According to r2SCAN+rVV10, RbCu5S3 (space group Pmma) has a net moment of 0.00 μB per atom.